Simulation summary

According to DFT (PBEsol), CaZn3Se4 (I-42m) (carriers: holes, per-atom: 0.1) (remark: the doped crystal may be unstable) has a superconducting temperature with 0.1 holes per atom of 2.8 K, a superconducting temperature by anisotropic theory with 0.1 holes per atom of 2.9 K, an electron-phonon coupling λ with 0.1 holes per atom of 0.80 and a logarithmic mean energy of the phonons that couple with 0.1 holes per atom of 5.8 meV.
According to Boltzmann equation in r2SCAN, BaTe3O7 (P21/c) has a share of the lattice thermal conductivity that is tunnelling between modes at 300 K by the Boltzmann equation in r2SCAN of 41.61 %, a ratio of the best direction's lattice thermal conductivity to the worst's at 300 K by the Boltzmann equation in r2SCAN of 1.41, a lattice thermal conductivity in its worst direction at 300 K by the Boltzmann equation in r2SCAN of 0.90 W/(m K), a mean width of the phonons, as a share of their frequency, at 300 K by the Boltzmann equation in r2SCAN of 3.94 % and a mean lattice thermal conductivity in r2SCAN at 300 K of 1.03 W/(m K).
According to Boltzmann equation in r2SCAN, with Ca's mass set to 300, CaAu2O4 (I41/a) (temperature: 300, mass of: Ca, mass: 300.0) has a share of the lattice thermal conductivity that is tunnelling between modes at 300 K by the Boltzmann equation in r2SCAN, with one element's mass changed of 2.67 %, a share of the heat-carrying phonons' scattering that is by four-phonon collisions at 300 K by the Boltzmann equation in r2SCAN, with one element's mass changed of 6.4 %, a free path beyond which half of the heat is carried at 300 K by the Boltzmann equation in r2SCAN, with one element's mass changed of 56.8 nm, a lattice thermal conductivity along a at 300 K by the Boltzmann equation in r2SCAN, with one element's mass changed of 7.18 W/(m K), a lattice thermal conductivity along b at 300 K by the Boltzmann equation in r2SCAN, with one element's mass changed of 7.18 W/(m K) and a lattice thermal conductivity along c at 300 K by the Boltzmann equation in r2SCAN, with one element's mass changed of 8.47 W/(m K).
At the Meep, on r2SCAN with the gap of HSE06 level, Ga3AlN4 (Pm) shows an efficiency of a flat lens's zone at 532 nm of 39.6 %.
At the Slack's formula on r2SCAN's elastic constants level, BaTi(PO4)2 (C2/c) shows a lattice thermal conductivity at 300 K by Slack's formula of 4.36 W/(m K).
According to r2SCAN+rVV10, Hf2PbC (P6_3/mmc) has an energy of formation of -0.76 eV per atom.
According to r2SCAN+rVV10, Li2Cu3 (I4/mmm) has a volume of 12.2 Å³ per atom.
At the r2SCAN meta-GGA level, Rh2SnAs (P2_1/c) shows a bulk modulus of 161 GPa.
According to r2SCAN+rVV10, wurtz-stannite Ag2CdGeS4 has a density-of-states mass of the electrons of 0.17 mₑ, a density-of-states mass of the holes of 1.21 mₑ, an electrons' least distance to the next band, among the states near their edge of 1.12 eV, an electron mass in the lightest direction of 0.17 mₑ, an electron mass in the heaviest direction of 0.19 mₑ and a distance from the electrons' edge to the other spin's of 0.00 eV.
At the r2SCAN+U level, Zn3Mn3(AsO4)4 (P21/c) shows a bulk modulus of 62 GPa.
According to Meep, on r2SCAN+U with the gap of HSE06, MnFeGaO4 (Imma) has a wire-grid extinction ratio at 193 nm of 18.5 dB and a wire-grid transmittance at 193 nm of 38 %.
According to r2SCAN with the coupling to phonons, V2RuN (P6_3/mmc) has a Sommerfeld coefficient γ in r2SCAN of 7.99 mJ/(mol K²).
According to HSE06 hybrid DFT, Sr6Y2Al4O15 (C2) has a calculated least direct gap of 5.87 eV.
At the r2SCAN meta-GGA level, KInTe2 (I4/mcm) shows an electronic permittivity by r2SCAN of 6.58.
At the r2SCAN meta-GGA level, CaZr4O9 (C2/m) shows a net moment of 0.00 μB per atom.
According to HSE06 hybrid DFT, GdNiO2 (C2/m) has a highest vibration at Γ, without the longitudinal shift, in HSE06 of 678 cm⁻¹, a scattering efficiency of the strongest Raman line above 50 cm⁻¹ in HSE06 of 59.4 10⁻⁹ per cm and steradian, a scattering efficiency of all the Raman lines above 50 cm⁻¹, longitudinal ones aside, in HSE06 of 127.0 10⁻⁹ per cm and steradian and a share of the strongest Raman line in the spectrum's area, in HSE06 of 47 %.